Calculated properties

cubic MgHfPtZn [F4̄3m, no. 216], (001) in-plane biaxial strain of +0.75% by HSE12s (remark: without LO-TO splitting) → maximum zone-center phonon frequency (no LO-TO splitting) 273 1/cm
monoclinic Cd₆SeS₃Te₂ [C2, no. 5] by PET-OMAD-S+D3(BJ) (machine-learned potential) (remark: without LO-TO splitting) → maximum zone-center phonon frequency (no LO-TO splitting) 284 1/cm
trigonal Mg₂Al₂S₃Te₂ [P3̄m1, no. 164] by r2SCAN+D3(BJ) (remark: without LO-TO splitting) → maximum zone-center phonon frequency (no LO-TO splitting) 574 1/cm
rhombohedral Ni₅Pb [R32, no. 155] by SevenNet-0 (machine-learned potential) (remark: without LO-TO splitting) → maximum zone-center phonon frequency (no LO-TO splitting) 238 1/cm
trigonal K₂SnH₆ [P3̄m1, no. 164] by DFT-PBEsol (remark: without LO-TO splitting) → maximum zone-center phonon frequency (no LO-TO splitting) 1539 1/cm
hexagonal SrCu₃Ag₂ [P6/mmm, no. 191] by SevenNet-0 (machine-learned potential) (remark: without LO-TO splitting) → maximum zone-center phonon frequency (no LO-TO splitting) 207 1/cm
orthorhombic ordered GaP₀.₄As₀.₆ [Imm2, no. 44] by DFT-r2SCAN (remark: without LO-TO splitting) → maximum zone-center phonon frequency (no LO-TO splitting) 370 1/cm
CoTe2 [Pnnm] by DFT-PBEsol (remark: without LO-TO splitting) → maximum zone-center phonon frequency (no LO-TO splitting) 232 1/cm